First-principles data

HSE06-D3(BJ)//r2SCAN+rVV10 with a CCSD(T) cluster correction predicts that the reaction O-InMe2* + H → O-InMe* + CH4 (ligand's removal by a hydrogen atom; following O-H* + InMe3 → O-InMe2* + CH4; the grafted In is bonded to one O and one OH of the surface) on (101) surface of α-cristobalite SiO2 with 4.9 Q³ silanols per nm² (1.63 nm² cell) (remark: not checked against measurements; an electron probably moves, or a bond changes, on adsorption; the surface has already gained unpaired spins) has an adsorption energy before reaction (negative if bound) of -0.27 eV.

r²SCAN gives an O atom (bonded to 4 In; 2.95 Å from the defect) at an O vacancy (charge +2; the missing O was bonded to 2 In and 1 Ga; nearest metals Ga at 2.1 Å, In at 2.5 Å, In at 2.7 Å, In at 3.1 Å and In at 3.2 Å) in indium gallium oxide (amorphous, 3 In per 1 Ga) (remark: not checked against measurements; a learned potential made the glass; without the cell's charged background, about 0.2 eV higher per unit of positive charge; with the core hole its sign may differ) an initial-state O 1s binding-energy shift (relative to its element's mean in the defect-free film) of 0.35 eV and an initial-state O 1s binding-energy shift (relative to the same atom without the defect) of 0.22 eV.

RPBE predicts that diffusion of the Ti vacancy along the coincidence interface of C54 TiSi2(001) with Si-terminated 3C-SiC(111) (matched at 3:7 surface cells, rotated by 10.7°, SiC strained by 1.6% and 1%, with a the shortest axis and c the longest) (remark: the same calculation in r2SCAN missed its lab check; an idealized interface) has a segregation energy from the same defect in bulk TiSi2 (negative if bound) of -1.89 eV.

HISS gives a •In≡P2O dangling bond with an added F, near the Al2O3/InP(001) interface with In termination (0.4 Å into the InP from interface 1, the upper cation-terminated (001) face of InP against Al2O3) (remark: one site in one model; shallow levels aren't counted; a lower structure may be missing; the passivant also bonds to other atoms) a stable charge across the gap of InP of 0.00 e.

r²SCAN predicts that Mo at an interstitial site in Ti3SiC2 (space group P6_3/mmc) has a Bader charge of Mo of -0.62 e, a magnetic moment of Mo of 0 μB, a relaxation volume of 14.7 Å³, a shortest Mo-Si distance of 2.36 Å and a shortest Mo-Ti distance of 2.54 Å.

r²SCAN predicts that vacancy-assisted Zn migration in Ru2Al3 (space group I4/mmm) (on Ru's site, paired with a vacancy of Ru) has a Bader charge of Zn (in the lowest state) of -0.72 e, a magnetic moment of Zn (in the lowest state) of 0 μB, a relaxation volume (in the lowest state) of 1.3 Å³, a shortest Zn-Al distance (in the lowest state) of 2.60 Å and a shortest Zn-Ru distance (in the lowest state) of 2.77 Å.

RPBE//rev-vdW-DF2 gives SiH3CH3(ad) → CH3(ad) + SiH3(ad) on RhSi(011) (MnP prototype, axis lengths b < a < c, Si-terminated) with Si precoverage 12.6 nm⁻² (1.58 nm² cell) (remark: the search may have missed a lower arrangement of the layer; the reactant is unbound in this method, so this means little) an activation barrier from the adsorbed reactant of 1.77 eV.

transition-state theory on r2SCAN+rVV10 predicts that the etch step (*Si)(*SiH)Si(OH)2 + HF(g) → (*Si)SiF(OH)2 + *SiH2 (HF breaking the Si-Si chain bond; once the site has reacted with 1 H2O) on Si(110) surface with each topmost Si atom bonded to one H atom (1.25 nm² cell) (remark: this method missed its lab check on barriers) has a log10 of the rate of crossing the barrier in s⁻¹ (from the gas at 1 Torr, per free site, 25 °C) of -13.4, a log10 of the rate of crossing the barrier in s⁻¹ (from the gas at 1 Torr, per free site, 250 °C) of -6.5, a log10 of the rate of crossing the barrier in s⁻¹ (from the gas at 1 Torr, per free site, 600 °C) of -2.7, a log10 of the rate constant of crossing the barrier in s⁻¹ (from the adsorbed state, 25 °C) of -12.2, a log10 of the rate constant of crossing the barrier in s⁻¹ (from the adsorbed state, 250 °C) of -1.6 and a log10 of the rate constant of crossing the barrier in s⁻¹ (from the adsorbed state, 600 °C) of 4.2.

TASK gives interstitial O near the interface of amorphous Al2O3 on bixbyite In2O3(001) (2.7 Å into the amorphous Al2O3 from interface 2, bonded to 1 Al + 1 In + 1 O at charge +2, bonded to 2 Al + 2 In at charge -2) (remark: one site in one model; a metastable level in HSE06; the defect moves or rebonds away from this site; not converged with the cell's size; its depth differs with its charge; the same calculation in HSE06 missed its lab check) a transition level above valence band of bixbyite In2O3 (0/-1) of 1.49 eV.

rev-vdW-DF2 with HSE06 band edges gives Si at an interstitial site in Al7BN8 (space group Cm) (an ordered alloy, with the pure elements as reservoirs) (remark: a lower state may be missing; not checked against measurements) a formation energy with Fermi level in mid gap of 2.40 eV and a most stable charge with Fermi level in mid gap of 2 e.

r2SCAN+rVV10 gives O2 adsorbed on bare anatase TiO2(001) (coverage 0.78 per nm², intact) (remark: the real surface's reconstruction is left out; the surface is metastable, as it has a lower form) a net Bader charge on the adsorbate of -0.02 e, a vacuum level shift on adsorption of -0.09 eV and a magnitude of the adsorbate's Hirshfeld spin moment of 1.94 μB.

harmonic transition-state theory on r2SCAN+rVV10//rev-vdW-DF2 predicts that *CH3OH → *CH2OH + *H on Rh(111) predosed with fluorine to 11.9 atoms nm⁻² (1.01 nm² cell) (remark: the same calculation in rev-vdW-DF2 missed its lab check on clean surfaces' barriers; the barrier may be too high, as the path starts above the reactants' lowest state; any barrier to entering the layer is left out; only an estimate, as no saddle converged; the slab's lower magnetic state isn't used) has a log10 of the reaction probability per collision from the gas (300 °C, if the layer doesn't block it) of -2.6.

r²SCAN predicts that As on C's site next to Be on C's site in C (space group Fd-3m) (in its lowest form at each charge) has a relaxation volume (charge -1, Fermi level at the valence band top) of 14.1 Å³, a relaxation volume (charge -1, Fermi level at the conduction band bottom) of 13.3 Å³, a slope of the formation energy with tensile biaxial strain in the (001) plane (charge -1, Fermi level at the valence band top) of -709 meV/%, a slope of the formation energy with tensile strain under uniaxial stress along [110] (charge -1, Fermi level at the valence band top, minimum over orientations) of -370 meV/% and a slope of the formation energy with tensile strain under uniaxial stress along [110] (charge -1, Fermi level at the valence band top, maximum over orientations) of -330 meV/%.

HSE06 on r2SCAN+rVV10 geometries predicts that an untwisted (0°) GaS bilayer with AbbA BccB interlayer registry (at -4% biaxial strain, sites lettered from the bottom, anions in capitals) (remark: not checked against measurements) has a computed band gap of 3.16 eV.

optB88-vdW//rev-vdW-DF2 gives the reaction Ni(acac)2* → Ni(acac)* + acac* on Ni/Si-terminated NiSi(010) (axes b < a < c) (acac: acetylacetonate) (remark: this method puts whole depositions too far uphill) a reaction energy (each species adsorbed separately) of -1.31 eV.

PBEsol on HSE06 geometries predicts that a C–Mg defect pair (C_{O}–Mg_{Hf}) in HfZrO4 (space group Pc) (polar orthorhombic phase, Hf and Zr in alternate (001) planes, charge +1, spin 1/2, on the O site with 2 Hf and 1 Zr at a mean 2.11 Å, about C1 symmetry, nucleus: O with 2 Zr at 2.10 to 2.30 Å and 2 Hf at 2.13 to 2.20 Å, 2.61 Å from the atom with the most spin) (remark: this charge is never the stable one) has an isotropic ¹⁷O hyperfine coupling a of -9.87 MHz, an axial ¹⁷O hyperfine coupling b (A∥ = a + 2b) of -3.52 MHz, a quadrupole coupling eQVzz/h of ¹⁷O of -1.16 MHz and a net spin on the atom (in its Voronoi cell) of 0.028 electrons.

rev-vdW-DF2 gives the reaction (EtCp)* → CH3CH2CCHCHCHCH* on Co/Si-terminated CoSi2(110) (remark: not checked against measurements) a reaction energy (each species adsorbed separately) of 0.03 eV.

r²SCAN predicts that B substituting for Hf in monoclinic HfO2 (space group P2_1/c) (charge +3, B relaxed off the site, like an interstitial beside a vacancy) has a distance from B to O (the 7th nearest O among the neighbors of B and of its starting site) of 3.28 Å and a stretching force constant between B and O (the 7th nearest O among the neighbors of B and of its starting site) of -0.7 eV/Å².

r2SCAN+rVV10 predicts that the band of the rock of CH3 bonded to Al (mixed with the rock of CH3 bonded to Al and Ru; Al-C stretch of CH3 bonded to Al; the higher in wavenumber of 2 such; one mode per cell) at the reacting site after the step AlMe3 → AlMe2* + Me* on Ru(0001)-(2×2)-O (hcp hollow, 1/4 ML) (1.0 nm² cell) (remark: such values missed their lab check in r2SCAN+rVV10; the product may have lower forms) has a harmonic wavenumber of 697 cm-1.

PBEsol on HSE06 geometries predicts that Os substituting for Zr in monoclinic ZrO2 (space group P2_1/c) (charge +3, spin 1/2, about C1 symmetry, nucleus: O with 1 Os at 1.96 Å and 2 Zr at 2.16 to 2.17 Å, 1.96 Å from the atom with the most spin) has an isotropic ¹⁷O hyperfine coupling a of -0.98 MHz, an axial ¹⁷O hyperfine coupling b (A∥ = a + 2b) of -4.94 MHz, a quadrupole coupling eQVzz/h of ¹⁷O of -5.96 MHz and a net spin on the atom (in its Voronoi cell) of 0.027 electrons.

TASK gives the C_Si–H complex near the Si(001)/Si3N4 interface (3.8 Å into the Si from interface 1) (remark: one site in one model; the same calculation in HSE06 missed its lab check) a transition level above valence band of Si (+1/-1) of 1.00 eV.

harmonic transition-state theory on RPBE//rev-vdW-DF2 gives the reaction CH3OH* → CH3* + OH* on Mo(110) precovered with 1.1 PhMe per nm² (1.75 nm² cell) a log10 of the forward rate constant in s⁻¹ (200 °C) of 4.2, a log10 of the forward rate constant in s⁻¹ (300 °C) of 5.9, a log10 of the forward rate constant in s⁻¹ (400 °C) of 7.0 and a log10 of the backward rate constant in s⁻¹ (300 °C, per site at unit coverages) of -8.0.

r2SCAN-D4//ωB97X-D3(BJ) gives dissociative electron ionization of gas-phase W(CO)4(py) in which the charge goes to the released pyridine, with neutral W(CO)4 and 2 outgoing electrons (py: pyridine) (remark: not checked against measurements) a thermochemical threshold energy at 0 K of 10.63 eV.

HSE06 gives Ni on Al's site in α-Al2O3 (space group R-3c) (charge 0, spin 1/2, about C1 symmetry, nucleus: O with 1 Ni at 1.87 Å and 3 Al at 1.87 to 2.00 Å, 1.87 Å from the atom with the most spin) a net p spin on the atom (in its PAW sphere) of -0.035 electrons.

HSE06 predicts that an N DB with two Si back bonds near the Si2N2O/(001) Si interface (4.7 Å into the amorphous Si2N2O from interface 2, total charge 0, reaction: N• + H2 → N-H + H) (remark: one path at one site in one model; the released atom ends up bonded, not free; r2SCAN's zero-point terms may not suit the hybrids; not checked against measurements) has an energy of the transition state relative to the neutral dangling bond alone and H2 in the gas of 0.80 eV.

LDA predicts that an antiparallel bilayer of CdI2-type ZnBr2 in AbC CbA stacking (sites lettered from the bottom, anions in capitals) (remark: not checked against measurements) has an energy relative to AbC AcB stacking of 43.11 meV per unit cell and an interlayer spacing between the facing atomic planes of 3.756 Å.

r2SCAN+rVV10 predicts that an unsupported (0001) film of hexagonal (P-3m1) La2O3, 6 cation layers thick (indexed on a 3.9 × 3.9 × 6.1 Å cell, 2×2 cell, bare, doped with 1 Y for La per 53 Å² cell, dopants in the outermost cation layer) (remark: this method missed its lab check) has a segregation energy from the film's middle (negative if favorable) of 0.288 eV per Y.

LAK on r2SCAN geometries predicts that an O atom (bonded to 3 Ga; 2.82 Å from the defect) at interstitial H (charge -1; as H on metal; nearest metals Ga at 1.6 Å, Ga at 2.0 Å, Ga at 3.1 Å, Ga at 3.6 Å and Ga at 3.6 Å) in a-Ga2O3 (remark: such values missed their lab check; a learned potential made the glass; usually not the lowest form at this charge) has a quadrupole coupling C_Q of ¹⁷O of 4.52 MHz.

r2SCAN on r2SCAN+rVV10 geometries gives the reaction Si-Si + H2S → Si-SH + H-Si of one molecule with one Si-Si bond in a-Si:H (10% H, H12Si108 cell) (at one 2.41 Å bond picked as typical, with the attacked Si bonded to 4 Si, and the leaving Si to 4 Si at angles of 90°, 107° and 118° to the bond) (remark: the same calculation in r2SCAN+rVV10 missed its lab check on reaction energies; a learned potential made the glass; some cells of the glass have a lower form) a reaction energy (from the free gas and the empty glass, negative if favourable) of 0.01 eV.

transition-state theory on r2SCAN+rVV10 predicts that the reaction H* + H* → H2(g) (recombinative desorption) at two bonded surface atoms (In-H and As-H) on otherwise bare GaAs(110) (1.35 nm² cell) (remark: this method missed its lab check on barriers; a higher saddle may lie on the way) has a log10 of the rate constant of crossing the barrier in s⁻¹ (400 °C) of 2.8, a log10 of the rate constant of crossing the barrier in s⁻¹ (550 °C) of 4.7 and a log10 of the rate constant of crossing the barrier in s⁻¹ (700 °C) of 6.0.

TASK on r2SCAN+rVV10 geometries gives a short-circuited capacitor of tetragonal P4mm BaTiO3 (001) between a SrO-terminated SrRuO3(001) bottom electrode and an Ag(001) top electrode (17 cation planes thick, ending in TiO2, cubic perovskite SrRuO3 and fcc Ag strained to fit the film, abrupt single-domain model, polarized away from the top interface, reached by spontaneous reversal from the opposite polarity) (remark: not checked against measurements; sensitive to spin; carriers spilled into the film in r2SCAN+rVV10, so barriers and fields reflect a pinned band edge, not the interface) an out-of-plane electric field in the film (negative if it opposes the polarization) of 0.7 MV/cm.

DD-r2SCAN predicts that C substituting for N in BN (space group F-43m) (net spin 0 μB at charge +1 and 1 μB at charge 0) has a transition level above valence band (+1/0) of 0.61 eV and a transition level below conduction band (+1/0) of 6.07 eV.